r²SCAN+rVV10 run on LiTlRuBr6 [P312] finished: average QTAIM atomic volume of Li = 3.6 Å³, average QTAIM atomic volume of Tl = 30.5 Å³, average QTAIM atomic volume of Ru = 14.2 Å³, average QTAIM atomic volume of Br = 35.6 Å³
DFT-r2SCAN run on sodium hydrazinidoborane [P21/c] finished: 2p orbital population per B atom (occupied states) = 2.4, normalized first moment of the occupied B 2p projected density of states about the VBM = -2.84 eV, 2p orbital population per N atom (occupied states) = 3.8, normalized first moment of the occupied N 2p projected density of states about the VBM = -4.16 eV, 1s orbital population per H atom (occupied states) = 0.8, normalized first moment of the occupied H 1s projected density of states about the VBM = -4.12 eV
DFT-r2SCAN run on NiPdIn4 [I4/mcm] finished: average QTAIM atomic volume of Ni = 14.5 Å³, average QTAIM atomic volume of Pd = 19.9 Å³, average QTAIM atomic volume of In = 20.9 Å³
r²SCAN+U run on Rb2CoPdCl6 [R-3m] finished: modulus of the cobalt nuclear quadrupole coupling e²Qq/h = 84.7 MHz, highest Co NQR frequency = 18.2 MHz, Cl-site Vzz = 17.6 ×10²¹ V/m², Cl quadrupolar asymmetry parameter ηQ = 0.04, modulus of the chlorine nuclear quadrupole coupling e²Qq/h = 34.8 MHz, highest Cl NQR frequency = 17.4 MHz